{"compound": "MgFeIr2", "space_group": "No. 123", "method": "r²SCAN", "largest local moment [μB]": 3.46, "saturation magnetic polarisation Js [T]": 0.00, "absolute spin polarisation at the Fermi level [%]": 0.00, "energy change from FM to the most stable non-FM ordering [meV per magnetic atom]": -30}